Simulation summary

* YURh4B4C2 (space group #65): MGGAC net magnetization 0.2 μB/atom
* MnAu5Cu6 (space group #71), (001)-oriented surface, 5.9 Å film: DFT (PBEsol) net magnetization 0.3 μB/atom
* Ti2TaNbO8 (space group #71): hybrid DFT (HSE06) net magnetization 0.2 μB/atom
* HfVO4 (space group #109): HSEsol net magnetization 0.2 μB/atom
* EuCrO4 (space group I41/amd), (110) surface, 5.2 Å film: HISS net magnetization 1.2 μB/atom
* VSe2 (space group #187), sheet, 1 layer: SCAN+rVV10 net magnetization 0.3 μB/atom
* TiCr3Te8 (space group R-3m): TM net magnetization 0.6 μB/atom
* LiMn2Rh3 (space group #123): v2-sregTM net magnetization 1.2 μB/atom